Calculated properties

With HSE06, we obtain for indium(II) oxide (space group I4/mmm, tetragonal) a calculated minimum direct energy gap of 1.627 eV.
Calculations on In2PbGeI4Br2 (space group Cm) with HISS yield a harmonic average of the effective mass of holes over crystal directions of 0.649 m_e and an ω_max(Γ) of the simulation cell of 161.3 cm-1.
Calculations on IrCu8 (space group I4/mmm, tetragonal) (+1.5% [110] uniaxial strain, lateral dimensions fixed) with r2SCAN yield a mean distance to the closest neighbouring atom of 2.533 Å, a shortest Ir–neighbor distance in the first coordination shell of 2.582 Å and a maximum first-shell Ir–neighbour separation r_max of 2.601 Å.
With HISS, we obtain for NbNi4 (space group I4/m, tetragonal) (remark: without LO-TO splitting) a maximum zone-center phonon frequency (no LO-TO splitting) of 249 cm-1.
With r2SCAN, we obtain for Sc6NiPd2Zn3 (space group Cmmm, orthorhombic) a heat of formation of -0.60 eV atom⁻¹.
Calculations on MgCdO2 (space group R-3m, rhombohedral) with DD-RSH-CAM yield a calculated bandgap of 4.15 eV.
Calculations on AlWN3 (space group P2_1/m, monoclinic) with r2SCAN yield a static dielectric constant κ of 13.4.
Calculations on SrCaSc4O8 (space group F-43m, cubic) (under biaxial strain of +1.5% in the (110) plane) with r2SCAN (remark: without LO-TO splitting) yield a maximum zone-center phonon frequency (no LO-TO splitting) of 636 cm-1.
Calculations on Sc2HfCu (space group P4/mmm, tetragonal) (+1% axial strain in the [001] direction) with MACE-MPA-0 (machine-learned potential) yield an atomic volume of 20.0 Å³/atom.
With LDA, we obtain for CaSnTe2 (space group P4/mmm) an atomic volume of 30.5 Å³/atom.
With r2SCAN, we obtain for CaInAsO (space group P6_3mc, hexagonal) an electron effective mass of 0.17 m_e.
With r2SCAN, we obtain for W2O2IBr3 (space group P1, triclinic) (remark: doubtful: it includes the strain energy of another functional's geometry) a heat of formation of -1.18 eV atom⁻¹.